Relaxed structures from a DFT study of the Ti adatom on Si/Ti-terminated C54 TiSi2(100)

They can include metastable forms and reference structures, such as a clean host or a free molecule. Learned potentials proposed many of the starting structures, and made any amorphous part.

A slab (Si64Ti33), relaxed in r2SCAN with the first 36 atoms held:
97
Lattice="11.8455 0 0 0.4161 11.8382 0 0 0 23" pbc="T T F"
Si 2.033 0.962 6.5
Si 7.956 0.962 6.5
Ti 0.104 2.96 6.5
Ti 6.027 2.96 6.5
Si 4.098 4.957 6.5
Si 10.021 4.957 6.5
Si 2.241 6.881 6.5
Si 8.164 6.881 6.5
Ti 0.312 8.879 6.5
Ti 6.235 8.879 6.5
Si 4.306 10.876 6.5
Si 10.229 10.876 6.5
Ti 0 0 7.695
Ti 5.923 0 7.695
Si 3.994 1.998 7.695
Si 9.917 1.998 7.695
Si 2.137 3.921 7.695
Si 8.06 3.921 7.695
Ti 0.208 5.919 7.695
Ti 6.131 5.919 7.695
Si 4.202 7.917 7.695
Si 10.125 7.917 7.695
Si 2.345 9.84 7.695
Si 8.268 9.84 7.695
Ti 2.961 0 8.889
Ti 8.884 0 8.889
Si 1.033 1.998 8.889
Si 6.955 1.998 8.889
Si 5.098 3.921 8.889
Si 11.021 3.921 8.889
Ti 3.169 5.919 8.889
Ti 9.092 5.919 8.889
Si 1.241 7.917 8.889
Si 7.163 7.917 8.889
Si 5.306 9.84 8.889
Si 11.229 9.84 8.889
Si 4.986 0.953 10.065
Si 10.933 0.979 10.07
Ti 3.07 2.946 10.063
Ti 8.983 2.973 10.063
Si 1.12 4.941 10.07
Si 7.067 4.966 10.065
Si 5.214 6.896 10.073
Si 11.143 6.886 10.068
Ti 3.278 8.878 10.073
Ti 9.192 8.88 10.073
Si 1.327 10.872 10.068
Si 7.255 10.862 10.073
Ti 6.027 2.96 11.168
Si 2.062 0.945 11.29
Si 7.919 0.981 11.301
Ti 0.104 2.96 11.349
Si 4.134 4.938 11.3
Si 9.991 4.974 11.29
Si 2.252 6.849 11.294
Si 8.138 6.852 11.307
Ti 0.312 8.878 11.327
Ti 6.235 8.879 11.332
Si 4.332 10.906 11.306
Si 10.219 10.907 11.293
Si 9.813 2.014 12.405
Si 2.241 3.905 12.405
Si 10.055 7.944 12.427
Si 2.414 9.813 12.427
Ti 0.013 0.014 12.524
Si 4.04 2.04 12.5
Si 8.013 3.881 12.501
Ti 12.041 5.905 12.524
Si 4.182 7.942 12.5
Si 8.288 9.815 12.499
Ti 5.951 0.062 12.57
Ti 6.102 5.858 12.569
Si 1.204 1.987 13.726
Si 10.85 3.933 13.727
Ti 3.162 5.925 13.669
Ti 9.185 5.934 13.678
Si 1.386 7.857 13.716
Si 11.085 9.9 13.717
Ti 3.285 11.824 13.679
Ti 9.309 11.832 13.669
Si 7.288 7.697 13.771
Si 5.181 10.06 13.769
Ti 6.026 2.96 13.934
Si 10.83 1.436 14.561
Si 1.223 4.484 14.561
Si 11.092 7.337 14.602
Si 1.378 10.421 14.603
Ti 8.786 2.879 14.783
Ti 3.267 3.042 14.782
Si 5.185 7.214 14.795
Ti 3.318 8.895 14.831
Ti 9.153 8.861 14.831
Si 7.285 10.542 14.793
Si 4.763 0.946 14.931
Si 7.29 4.973 14.932
Si 7.069 1.001 15.167
Si 4.984 4.918 15.171

A slab (Si64Ti33), relaxed in r2SCAN with the first 36 atoms held:
97
Lattice="11.8455 0 0 0.4161 11.8382 0 0 0 23" pbc="T T F"
Si 2.033 0.962 6.5
Si 7.956 0.962 6.5
Ti 0.104 2.96 6.5
Ti 6.027 2.96 6.5
Si 4.098 4.957 6.5
Si 10.021 4.957 6.5
Si 2.241 6.881 6.5
Si 8.164 6.881 6.5
Ti 0.312 8.879 6.5
Ti 6.235 8.879 6.5
Si 4.306 10.876 6.5
Si 10.229 10.876 6.5
Ti 0 0 7.695
Ti 5.923 0 7.695
Si 3.994 1.998 7.695
Si 9.917 1.998 7.695
Si 2.137 3.921 7.695
Si 8.06 3.921 7.695
Ti 0.208 5.919 7.695
Ti 6.131 5.919 7.695
Si 4.202 7.917 7.695
Si 10.125 7.917 7.695
Si 2.345 9.84 7.695
Si 8.268 9.84 7.695
Ti 2.961 0 8.889
Ti 8.884 0 8.889
Si 1.033 1.998 8.889
Si 6.955 1.998 8.889
Si 5.098 3.921 8.889
Si 11.021 3.921 8.889
Ti 3.169 5.919 8.889
Ti 9.092 5.919 8.889
Si 1.241 7.917 8.889
Si 7.163 7.917 8.889
Si 5.306 9.84 8.889
Si 11.229 9.84 8.889
Si 7.045 4.946 10.047
Si 5.013 0.967 10.064
Si 10.939 0.982 10.073
Ti 3.066 2.957 10.056
Ti 8.988 2.963 10.079
Si 1.125 4.949 10.071
Si 5.207 6.907 10.051
Si 11.139 6.895 10.066
Ti 3.268 8.873 10.054
Ti 9.191 8.894 10.08
Si 1.327 10.858 10.076
Si 7.253 10.859 10.068
Si 7.936 0.935 11.294
Si 2.005 0.962 11.294
Ti 6.038 2.963 11.309
Ti 11.941 2.986 11.321
Si 4.114 4.974 11.269
Si 10.01 4.976 11.272
Si 2.255 6.866 11.281
Si 8.165 6.852 11.266
Ti 6.243 8.853 11.315
Si 4.34 10.859 11.277
Si 10.238 10.919 11.307
Ti 0.319 8.877 11.352
Si 9.875 2.028 12.444
Si 2.321 3.847 12.385
Ti 6.118 5.958 12.434
Si 10.011 7.955 12.416
Si 4.021 1.989 12.459
Si 8.034 3.978 12.466
Ti 0.209 5.908 12.494
Si 4.162 7.886 12.458
Si 2.392 9.828 12.471
Si 8.283 9.832 12.492
Ti 11.846 0.045 12.613
Ti 6.34 11.778 12.583
Ti 2.987 0.002 13.537
Si 1.48 7.837 13.647
Ti 8.915 0.021 13.669
Si 6.978 1.919 13.686
Si 5.116 3.979 13.722
Si 10.814 3.969 13.714
Ti 3.187 5.872 13.693
Ti 9.124 5.924 13.661
Si 7.253 7.798 13.821
Si 11.223 9.956 13.837
Si 1.185 4.32 14.394
Si 11.152 7.356 14.491
Si 10.673 1.505 14.726
Ti 3.448 8.938 14.748
Si 7.5 10.553 14.738
Ti 3.075 2.812 14.759
Ti 8.758 3.161 14.829
Ti 9.24 8.853 14.837
Si 1.11 1.206 14.939
Si 4.946 1.177 14.87
Si 6.913 5.238 14.89
Si 5.255 7.026 14.865
Si 1.514 10.625 14.899
Si 5.256 10.65 14.983
Ti 2.985 0.031 16.145

A slab (Si64Ti33), relaxed in r2SCAN with the first 36 atoms held:
97
Lattice="11.8455 0 0 0.4161 11.8382 0 0 0 23" pbc="T T F"
Si 2.033 0.962 6.5
Si 7.956 0.962 6.5
Ti 0.104 2.96 6.5
Ti 6.027 2.96 6.5
Si 4.098 4.957 6.5
Si 10.021 4.957 6.5
Si 2.241 6.881 6.5
Si 8.164 6.881 6.5
Ti 0.312 8.879 6.5
Ti 6.235 8.879 6.5
Si 4.306 10.876 6.5
Si 10.229 10.876 6.5
Ti 0 0 7.695
Ti 5.923 0 7.695
Si 3.994 1.998 7.695
Si 9.917 1.998 7.695
Si 2.137 3.921 7.695
Si 8.06 3.921 7.695
Ti 0.208 5.919 7.695
Ti 6.131 5.919 7.695
Si 4.202 7.917 7.695
Si 10.125 7.917 7.695
Si 2.345 9.84 7.695
Si 8.268 9.84 7.695
Ti 2.961 0 8.889
Ti 8.884 0 8.889
Si 1.033 1.998 8.889
Si 6.955 1.998 8.889
Si 5.098 3.921 8.889
Si 11.021 3.921 8.889
Ti 3.169 5.919 8.889
Ti 9.092 5.919 8.889
Si 1.241 7.917 8.889
Si 7.163 7.917 8.889
Si 5.306 9.84 8.889
Si 11.229 9.84 8.889
Si 11.136 6.9 10.043
Si 1.334 10.858 10.043
Si 5.011 0.981 10.079
Si 10.927 0.972 10.053
Ti 8.991 2.944 10.076
Ti 3.062 2.976 10.076
Si 1.127 4.948 10.053
Si 7.043 4.938 10.079
Si 5.217 6.9 10.079
Ti 3.276 8.893 10.073
Ti 9.193 8.865 10.073
Si 7.252 10.858 10.079
Si 2.022 0.938 11.263
Si 7.968 0.936 11.296
Ti 0.104 2.96 11.29
Si 4.086 4.983 11.297
Si 10.031 4.981 11.263
Si 2.237 6.866 11.27
Si 8.168 6.85 11.297
Ti 0.312 8.879 11.286
Si 4.302 10.907 11.295
Si 10.232 10.892 11.27
Ti 6.027 2.959 11.363
Ti 6.235 8.879 11.363
Si 3.882 2.035 12.407
Si 8.17 3.884 12.409
Ti 0.215 5.923 12.448
Si 4.087 7.97 12.426
Si 8.383 9.787 12.426
Ti 12.254 11.834 12.447
Si 9.944 1.977 12.483
Si 2.11 3.943 12.484
Si 10.144 7.883 12.482
Si 2.326 9.876 12.481
Ti 5.925 0.006 12.557
Ti 6.129 5.913 12.559
Ti 2.95 0.036 13.661
Si 0.99 1.904 13.739
Si 11.065 4.014 13.74
Ti 3.165 5.937 13.672
Ti 9.105 5.883 13.661
Si 1.259 7.858 13.669
Si 11.213 9.9 13.673
Ti 9.304 11.821 13.671
Si 7.126 1.923 13.779
Si 4.929 4 13.784
Si 7.33 7.817 13.783
Si 5.14 9.939 13.782
Si 4.857 1.525 14.578
Si 7.198 4.397 14.583
Si 5.079 7.432 14.582
Si 7.391 10.326 14.581
Ti 9.198 2.852 14.838
Ti 2.855 3.067 14.837
Si 11.228 6.844 14.846
Ti 9.365 8.769 14.829
Ti 3.104 8.99 14.828
Si 1.244 10.921 14.847
Si 10.956 0.831 14.977
Si 1.095 5.088 14.98
Ti 0.105 2.958 15.909

A slab (Si64Ti33), relaxed in r2SCAN with the first 36 atoms held:
97
Lattice="11.8455 0 0 0.4161 11.8382 0 0 0 23" pbc="T T F"
Si 2.033 0.962 6.5
Si 7.956 0.962 6.5
Ti 0.104 2.96 6.5
Ti 6.027 2.96 6.5
Si 4.098 4.957 6.5
Si 10.021 4.957 6.5
Si 2.241 6.881 6.5
Si 8.164 6.881 6.5
Ti 0.312 8.879 6.5
Ti 6.235 8.879 6.5
Si 4.306 10.876 6.5
Si 10.229 10.876 6.5
Ti 0 0 7.695
Ti 5.923 0 7.695
Si 3.994 1.998 7.695
Si 9.917 1.998 7.695
Si 2.137 3.921 7.695
Si 8.06 3.921 7.695
Ti 0.208 5.919 7.695
Ti 6.131 5.919 7.695
Si 4.202 7.917 7.695
Si 10.125 7.917 7.695
Si 2.345 9.84 7.695
Si 8.268 9.84 7.695
Ti 2.961 0 8.889
Ti 8.884 0 8.889
Si 1.033 1.998 8.889
Si 6.955 1.998 8.889
Si 5.098 3.921 8.889
Si 11.021 3.921 8.889
Ti 3.169 5.919 8.889
Ti 9.092 5.919 8.889
Si 1.241 7.917 8.889
Si 7.163 7.917 8.889
Si 5.306 9.84 8.889
Si 11.229 9.84 8.889
Si 5.006 0.956 10.038
Si 7.051 4.935 10.043
Si 10.933 0.974 10.075
Ti 3.055 2.938 10.055
Ti 8.993 2.978 10.061
Si 1.113 4.951 10.07
Si 5.227 6.899 10.06
Si 11.14 6.92 10.078
Ti 3.279 8.859 10.094
Ti 9.188 8.908 10.082
Si 1.337 10.83 10.079
Si 7.254 10.867 10.053
Si 4.101 4.992 11.22
Si 2.005 0.921 11.258
Si 7.946 0.956 11.265
Ti 6.039 2.932 11.251
Ti 0.106 2.959 11.329
Si 10.044 4.999 11.25
Si 2.267 6.848 11.318
Si 8.141 6.839 11.276
Ti 6.241 8.873 11.326
Si 4.322 10.878 11.295
Si 10.233 10.913 11.326
Ti 0.326 8.873 11.403
Si 3.963 1.873 12.366
Si 9.824 2.045 12.401
Si 2.224 3.895 12.395
Si 8.107 3.965 12.431
Si 9.897 8.049 12.384
Ti 5.917 0.064 12.452
Ti 6.15 5.837 12.544
Ti 0.22 5.941 12.537
Si 4.242 7.856 12.521
Si 2.46 9.788 12.484
Si 8.246 9.952 12.478
Ti 0.01 0.003 12.555
Si 4.86 3.82 13.291
Ti 9.23 5.98 13.631
Ti 8.826 0.099 13.682
Si 1.142 1.914 13.744
Si 10.903 3.967 13.683
Ti 3.217 5.829 13.722
Si 5.396 9.913 13.693
Ti 3.44 11.822 13.72
Si 6.893 2.052 13.793
Si 1.515 7.806 13.789
Si 7.123 7.754 13.81
Si 11.089 10.187 14.073
Si 11.071 7.671 14.41
Si 10.745 1.511 14.607
Si 1.236 4.458 14.585
Si 1.538 10.408 14.665
Ti 3.149 2.833 14.812
Ti 8.805 3.199 14.78
Ti 3.509 8.803 14.846
Ti 8.965 9.079 14.79
Si 7.05 11.223 14.927
Si 5.259 6.65 15.02
Si 7.382 5.458 15.133
Si 5.047 1.197 15.175
Ti 5.515 3.944 15.556

A slab (Si64Ti33), relaxed in r2SCAN with the first 36 atoms held:
97
Lattice="11.8455 0 0 0.4161 11.8382 0 0 0 23" pbc="T T F"
Si 2.033 0.962 6.5
Si 7.956 0.962 6.5
Ti 0.104 2.96 6.5
Ti 6.027 2.96 6.5
Si 4.098 4.957 6.5
Si 10.021 4.957 6.5
Si 2.241 6.881 6.5
Si 8.164 6.881 6.5
Ti 0.312 8.879 6.5
Ti 6.235 8.879 6.5
Si 4.306 10.876 6.5
Si 10.229 10.876 6.5
Ti 0 0 7.695
Ti 5.923 0 7.695
Si 3.994 1.998 7.695
Si 9.917 1.998 7.695
Si 2.137 3.921 7.695
Si 8.06 3.921 7.695
Ti 0.208 5.919 7.695
Ti 6.131 5.919 7.695
Si 4.202 7.917 7.695
Si 10.125 7.917 7.695
Si 2.345 9.84 7.695
Si 8.268 9.84 7.695
Ti 2.961 0 8.889
Ti 8.884 0 8.889
Si 1.033 1.998 8.889
Si 6.955 1.998 8.889
Si 5.098 3.921 8.889
Si 11.021 3.921 8.889
Ti 3.169 5.919 8.889
Ti 9.092 5.919 8.889
Si 1.241 7.917 8.889
Si 7.163 7.917 8.889
Si 5.306 9.84 8.889
Si 11.229 9.84 8.889
Si 7.052 4.94 10.05
Si 5.014 0.957 10.053
Si 10.937 0.974 10.089
Ti 3.068 2.947 10.054
Ti 8.999 2.96 10.079
Si 1.125 4.952 10.08
Si 5.212 6.898 10.054
Si 11.136 6.889 10.072
Ti 3.273 8.86 10.073
Ti 9.196 8.893 10.08
Si 1.332 10.842 10.082
Si 7.26 10.862 10.056
Si 7.965 0.944 11.282
Si 1.995 0.964 11.282
Ti 6.039 2.962 11.29
Ti 11.934 2.985 11.333
Si 4.102 4.974 11.272
Si 10.007 4.97 11.288
Si 2.246 6.858 11.295
Si 8.146 6.856 11.271
Ti 6.237 8.866 11.306
Si 4.311 10.867 11.268
Si 10.234 10.908 11.331
Ti 12.148 8.866 11.358
Si 4.037 1.954 12.427
Si 2.323 3.818 12.38
Ti 6.118 5.917 12.442
Si 9.972 7.96 12.408
Ti 6.354 11.806 12.448
Si 9.89 2.002 12.479
Si 8.033 3.957 12.481
Ti 12.038 5.902 12.532
Si 4.23 7.886 12.517
Si 2.367 9.777 12.494
Si 8.257 9.851 12.502
Ti 0.016 0.014 12.632
Ti 2.935 0 13.523
Si 6.959 1.945 13.632
Ti 8.845 0.006 13.705
Si 10.827 3.941 13.749
Si 5.06 3.966 13.719
Ti 3.158 5.884 13.671
Ti 9.116 5.921 13.668
Si 1.409 7.835 13.683
Si 7.181 7.786 13.774
Si 5.197 9.986 13.783
Si 11.147 9.993 13.891
Si 1.221 4.234 14.397
Si 11.045 7.474 14.512
Ti 3.117 2.675 14.75
Si 5.072 0.857 14.797
Si 10.721 1.422 14.753
Ti 8.79 3.065 14.835
Ti 9.056 8.976 14.826
Si 6.964 5.046 14.866
Si 5.282 6.8 14.895
Ti 3.378 8.767 14.857
Si 1.509 10.509 14.888
Si 7.138 10.783 14.867
Si 1.172 1.064 15.118
Ti 3.614 11.448 16.001

A slab (Si64Ti33), relaxed in r2SCAN with the first 36 atoms held:
97
Lattice="11.8455 0 0 0.4161 11.8382 0 0 0 23" pbc="T T F"
Si 2.033 0.962 6.5
Si 7.956 0.962 6.5
Ti 0.104 2.96 6.5
Ti 6.027 2.96 6.5
Si 4.098 4.957 6.5
Si 10.021 4.957 6.5
Si 2.241 6.881 6.5
Si 8.164 6.881 6.5
Ti 0.312 8.879 6.5
Ti 6.235 8.879 6.5
Si 4.306 10.876 6.5
Si 10.229 10.876 6.5
Ti 0 0 7.695
Ti 5.923 0 7.695
Si 3.994 1.998 7.695
Si 9.917 1.998 7.695
Si 2.137 3.921 7.695
Si 8.06 3.921 7.695
Ti 0.208 5.919 7.695
Ti 6.131 5.919 7.695
Si 4.202 7.917 7.695
Si 10.125 7.917 7.695
Si 2.345 9.84 7.695
Si 8.268 9.84 7.695
Ti 2.961 0 8.889
Ti 8.884 0 8.889
Si 1.033 1.998 8.889
Si 6.955 1.998 8.889
Si 5.098 3.921 8.889
Si 11.021 3.921 8.889
Ti 3.169 5.919 8.889
Ti 9.092 5.919 8.889
Si 1.241 7.917 8.889
Si 7.163 7.917 8.889
Si 5.306 9.84 8.889
Si 11.229 9.84 8.889
Si 5.213 6.9 10.043
Si 7.257 10.857 10.043
Si 5.004 0.971 10.053
Si 10.933 0.981 10.079
Ti 3.068 2.943 10.076
Ti 8.985 2.976 10.076
Si 1.12 4.938 10.079
Si 7.05 4.948 10.053
Si 11.14 6.9 10.079
Ti 3.271 8.865 10.073
Ti 9.199 8.893 10.072
Si 1.329 10.858 10.079
Si 2.045 0.936 11.297
Si 7.945 0.938 11.263
Ti 6.027 2.959 11.291
Si 4.109 4.981 11.264
Si 10.009 4.983 11.297
Si 2.245 6.85 11.296
Si 8.161 6.866 11.27
Ti 6.235 8.879 11.285
Si 4.309 10.892 11.27
Si 10.225 10.907 11.296
Ti 0.104 2.959 11.363
Ti 0.312 8.879 11.363
Si 9.806 2.034 12.407
Si 2.247 3.885 12.407
Ti 6.138 5.923 12.448
Si 10.009 7.971 12.426
Si 2.461 9.787 12.426
Ti 6.331 11.835 12.447
Si 4.021 1.977 12.484
Si 8.033 3.942 12.484
Si 4.221 7.882 12.481
Si 8.249 9.875 12.481
Ti 0.001 0.006 12.559
Ti 0.207 5.913 12.559
Ti 8.873 0.036 13.661
Si 6.913 1.903 13.742
Si 5.141 4.015 13.74
Ti 3.181 5.883 13.662
Ti 9.088 5.937 13.671
Si 7.181 7.858 13.67
Si 5.289 9.899 13.67
Ti 3.382 11.82 13.671
Si 1.203 1.922 13.781
Si 10.851 3.998 13.782
Si 1.407 7.818 13.783
Si 11.063 9.939 13.782
Si 10.78 1.524 14.581
Si 1.274 4.395 14.581
Si 11.001 7.431 14.581
Si 1.468 10.326 14.581
Ti 3.276 2.852 14.838
Ti 8.778 3.067 14.838
Si 5.304 6.843 14.846
Ti 3.442 8.769 14.828
Ti 9.028 8.989 14.828
Si 7.166 10.916 14.845
Si 5.035 0.83 14.98
Si 7.018 5.089 14.978
Ti 6.026 2.961 15.91

A slab (Si64Ti33), relaxed in r2SCAN with the first 36 atoms held:
97
Lattice="11.8455 0 0 0.4161 11.8382 0 0 0 23" pbc="T T F"
Si 2.033 0.962 6.5
Si 7.956 0.962 6.5
Ti 0.104 2.96 6.5
Ti 6.027 2.96 6.5
Si 4.098 4.957 6.5
Si 10.021 4.957 6.5
Si 2.241 6.881 6.5
Si 8.164 6.881 6.5
Ti 0.312 8.879 6.5
Ti 6.235 8.879 6.5
Si 4.306 10.876 6.5
Si 10.229 10.876 6.5
Ti 0 0 7.695
Ti 5.923 0 7.695
Si 3.994 1.998 7.695
Si 9.917 1.998 7.695
Si 2.137 3.921 7.695
Si 8.06 3.921 7.695
Ti 0.208 5.919 7.695
Ti 6.131 5.919 7.695
Si 4.202 7.917 7.695
Si 10.125 7.917 7.695
Si 2.345 9.84 7.695
Si 8.268 9.84 7.695
Ti 2.961 0 8.889
Ti 8.884 0 8.889
Si 1.033 1.998 8.889
Si 6.955 1.998 8.889
Si 5.098 3.921 8.889
Si 11.021 3.921 8.889
Ti 3.169 5.919 8.889
Ti 9.092 5.919 8.889
Si 1.241 7.917 8.889
Si 7.163 7.917 8.889
Si 5.306 9.84 8.889
Si 11.229 9.84 8.889
Si 10.935 1.001 10.042
Si 7.04 4.906 10.042
Si 11.165 6.886 10.019
Ti 9.188 8.869 10.042
Si 5.015 0.998 10.054
Ti 3.062 2.97 10.075
Ti 8.986 2.951 10.065
Si 1.119 4.944 10.065
Si 5.223 6.912 10.082
Ti 3.275 8.879 10.066
Si 1.324 10.852 10.057
Si 7.259 10.858 10.088
Si 8.073 6.824 11.216
Si 4.349 10.927 11.234
Si 10.277 10.936 11.23
Si 2.006 0.924 11.271
Si 7.961 0.93 11.285
Ti 11.944 2.948 11.317
Ti 6.015 2.957 11.348
Si 4.093 4.998 11.29
Si 10.055 4.964 11.256
Si 2.216 6.867 11.304
Ti 6.312 8.886 11.421
Ti 12.152 8.885 11.36
Si 10.074 7.662 12.148
Si 2.502 9.836 12.337
Si 3.888 2.034 12.429
Si 8.127 3.913 12.403
Si 4.144 7.918 12.42
Si 8.702 9.67 12.399
Ti 5.897 0.048 12.531
Si 9.881 1.989 12.486
Si 2.134 3.955 12.481
Ti 12.036 5.945 12.524
Ti 6.128 5.934 12.558
Ti 12.222 11.824 12.587
Si 1.078 1.987 13.606
Ti 3.381 11.822 13.639
Ti 8.836 0 13.669
Si 7.067 1.968 13.736
Si 4.905 3.993 13.728
Si 10.997 3.98 13.685
Ti 9.103 5.852 13.65
Ti 3.141 5.969 13.701
Si 5.128 9.914 13.679
Si 7.474 7.758 13.933
Si 1.021 9.859 14.172
Si 7.433 10.097 14.316
Si 1.115 7.432 14.428
Ti 10.479 8.521 14.362
Si 4.858 1.399 14.609
Si 7.088 4.523 14.574
Si 5.16 7.353 14.587
Ti 2.945 2.969 14.841
Ti 9.023 3.027 14.806
Ti 3.208 8.885 14.776
Si 10.805 1.33 14.932
Si 1.141 4.826 14.919
Si 11.068 6.134 15.236
Si 11.083 10.883 15.241
Ti 1.132 0.242 15.442

A slab (Si64Ti33), relaxed in r2SCAN with the first 36 atoms held:
97
Lattice="11.8455 0 0 0.4161 11.8382 0 0 0 23" pbc="T T F"
Si 2.033 0.962 6.5
Si 7.956 0.962 6.5
Ti 0.104 2.96 6.5
Ti 6.027 2.96 6.5
Si 4.098 4.957 6.5
Si 10.021 4.957 6.5
Si 2.241 6.881 6.5
Si 8.164 6.881 6.5
Ti 0.312 8.879 6.5
Ti 6.235 8.879 6.5
Si 4.306 10.876 6.5
Si 10.229 10.876 6.5
Ti 0 0 7.695
Ti 5.923 0 7.695
Si 3.994 1.998 7.695
Si 9.917 1.998 7.695
Si 2.137 3.921 7.695
Si 8.06 3.921 7.695
Ti 0.208 5.919 7.695
Ti 6.131 5.919 7.695
Si 4.202 7.917 7.695
Si 10.125 7.917 7.695
Si 2.345 9.84 7.695
Si 8.268 9.84 7.695
Ti 2.961 0 8.889
Ti 8.884 0 8.889
Si 1.033 1.998 8.889
Si 6.955 1.998 8.889
Si 5.098 3.921 8.889
Si 11.021 3.921 8.889
Ti 3.169 5.919 8.889
Ti 9.092 5.919 8.889
Si 1.241 7.917 8.889
Si 7.163 7.917 8.889
Si 5.306 9.84 8.889
Si 11.229 9.84 8.889
Si 5.005 0.969 10.041
Ti 8.996 2.962 10.033
Si 7.045 4.957 10.037
Si 10.931 0.96 10.082
Ti 3.057 2.942 10.072
Si 1.113 4.944 10.075
Si 5.231 6.886 10.075
Si 11.142 6.927 10.055
Ti 3.291 8.86 10.088
Ti 9.193 8.881 10.084
Si 1.336 10.844 10.065
Si 7.26 10.826 10.057
Si 4.093 4.979 11.236
Si 10.074 4.995 11.231
Si 1.988 0.934 11.254
Si 7.878 0.924 11.254
Ti 6.016 2.947 11.253
Si 2.271 6.854 11.333
Si 8.151 6.864 11.293
Si 4.356 10.887 11.298
Si 10.208 10.898 11.311
Ti 11.925 2.945 11.354
Ti 0.319 8.892 11.353
Ti 6.245 8.87 11.357
Si 9.623 2.08 12.316
Si 8.142 4.049 12.255
Si 3.978 1.843 12.375
Si 2.538 9.752 12.403
Si 2.119 3.953 12.459
Ti 0.208 5.945 12.463
Si 4.243 7.829 12.522
Si 10.123 7.954 12.497
Si 8.286 9.842 12.541
Ti 0.423 11.804 12.535
Ti 5.924 0.036 12.601
Ti 6.16 5.788 12.558
Si 4.831 3.784 13.34
Si 1.216 1.918 13.627
Ti 9.16 5.972 13.608
Ti 8.875 0.086 13.692
Ti 3.249 5.821 13.726
Si 11.023 9.933 13.749
Ti 3.338 11.791 13.7
Si 7.152 7.757 13.792
Si 5.284 9.964 13.789
Si 10.974 4.228 13.991
Si 1.371 7.579 14.003
Si 10.785 1.784 14.33
Si 1.433 10.185 14.465
Ti 8.565 3.26 14.573
Ti 3.445 8.707 14.832
Ti 9.177 8.744 14.838
Si 7.379 10.641 14.848
Si 4.679 1.336 14.909
Ti 2.93 3.131 14.875
Si 11.176 6.864 14.927
Si 6.965 1.32 14.974
Si 1.106 5.146 14.993
Si 5.273 6.656 15.036
Si 7.371 5.53 15.229
Ti 5.554 3.849 15.593

A slab (Si64Ti33), relaxed in r2SCAN with the first 36 atoms held:
97
Lattice="11.8455 0 0 0.4161 11.8382 0 0 0 23" pbc="T T F"
Si 2.033 0.962 6.5
Si 7.956 0.962 6.5
Ti 0.104 2.96 6.5
Ti 6.027 2.96 6.5
Si 4.098 4.957 6.5
Si 10.021 4.957 6.5
Si 2.241 6.881 6.5
Si 8.164 6.881 6.5
Ti 0.312 8.879 6.5
Ti 6.235 8.879 6.5
Si 4.306 10.876 6.5
Si 10.229 10.876 6.5
Ti 0 0 7.695
Ti 5.923 0 7.695
Si 3.994 1.998 7.695
Si 9.917 1.998 7.695
Si 2.137 3.921 7.695
Si 8.06 3.921 7.695
Ti 0.208 5.919 7.695
Ti 6.131 5.919 7.695
Si 4.202 7.917 7.695
Si 10.125 7.917 7.695
Si 2.345 9.84 7.695
Si 8.268 9.84 7.695
Ti 2.961 0 8.889
Ti 8.884 0 8.889
Si 1.033 1.998 8.889
Si 6.955 1.998 8.889
Si 5.098 3.921 8.889
Si 11.021 3.921 8.889
Ti 3.169 5.919 8.889
Ti 9.092 5.919 8.889
Si 1.241 7.917 8.889
Si 7.163 7.917 8.889
Si 5.306 9.84 8.889
Si 11.229 9.84 8.889
Si 7.047 4.934 10.045
Si 5.219 6.902 10.045
Si 5.011 0.972 10.062
Si 10.934 0.972 10.088
Ti 3.063 2.951 10.074
Ti 8.995 2.957 10.072
Si 1.121 4.945 10.063
Si 11.135 6.895 10.064
Ti 3.264 8.882 10.064
Ti 9.193 8.89 10.066
Si 1.326 10.868 10.083
Si 7.248 10.88 10.065
Si 2.018 0.941 11.342
Si 7.955 0.948 11.29
Ti 6.038 2.969 11.304
Ti 11.942 2.973 11.337
Si 4.123 4.992 11.261
Si 10.013 4.978 11.27
Si 2.238 6.87 11.269
Si 8.146 6.86 11.262
Ti 0.317 8.863 11.319
Ti 6.237 8.873 11.302
Si 4.31 10.888 11.268
Si 10.243 10.878 11.325
Si 2.3 3.898 12.371
Si 8.094 3.927 12.444
Si 4.172 7.898 12.435
Si 9.955 7.967 12.376
Ti 5.906 0.027 12.507
Si 3.997 2.009 12.473
Si 9.925 1.999 12.521
Ti 0.208 5.922 12.489
Ti 6.141 5.915 12.502
Si 2.335 9.843 12.492
Si 8.262 9.88 12.472
Ti 12.243 11.825 12.564
Ti 3.057 0.004 13.645
Si 5.309 9.762 13.572
Ti 8.854 0.005 13.681
Si 7.072 1.964 13.667
Si 4.991 4.005 13.71
Si 10.806 4.03 13.664
Ti 3.154 5.902 13.669
Ti 9.081 5.95 13.669
Si 1.428 7.853 13.669
Si 7.249 7.874 13.714
Si 1.118 1.515 14.3
Si 1.157 4.311 14.414
Si 11.078 7.537 14.414
Si 7.113 4.628 14.654
Si 5.156 7.133 14.678
Si 5.077 1.278 14.773
Ti 3.107 2.888 14.808
Ti 8.967 2.969 14.849
Ti 3.342 8.862 14.824
Ti 9.178 9.024 14.772
Si 11.16 10.559 14.753
Si 1.596 10.674 14.831
Si 10.763 1.165 14.918
Si 7.247 10.792 14.874
Ti 4.922 10.955 15.728
